pristine Ru(0001) compared with an amorphous Si3N4 surface carrying 4.3 NH2 and 4.3 NH groups per nm², initial uptake of tetrakis(dimethylamido)titanium after the inhibitor aniline (100 Pa; a layer with a one-molecule gap in each cell wherever it stays), precursor at 10 Pa; transition-state theory on optB88-vdW//r²SCAN+rVV10 (no better than guessing on published processes) (remark: r2SCAN+rVV10 missed its lab check on sticking probabilities; first steps on ideal surfaces, not a film's selectivity; one patch of a glass that a learned potential made; the slab has a lower form; this approach missed its lab check on selectivity; uptake on Ru(0001) may be too high); log10 of the uptake rate ratio of Ru(0001) to Si3N4 at 150 °C 1.1; log10 of the uptake rate ratio of Ru(0001) to Si3N4 at 250 °C 2.4; log10 of the uptake rate ratio of Ru(0001) to Si3N4 at 350 °C 3.3